r2SCAN gives Ti$_{2}$N [P4$_{2}$/mnm] (anti-rutile-type structure, in tension along [100], other stresses relaxed) a distance between the Ti-N neighbours that the load stretches most (at 27.5% tensile strain) of 2.572 Å, a distance between the Ti-N neighbours that the load stretches most (at 30% tensile strain) of 2.625 Å, a distance between the Ti-N neighbours that the load stretches most (at 32.5% tensile strain) of 2.679 Å, a distance between the Ti-N neighbours that the load stretches most (at 35% tensile strain) of 2.730 Å and a distance between the Ti-N neighbours that the load stretches most (at 37.5% tensile strain) of 2.777 Å.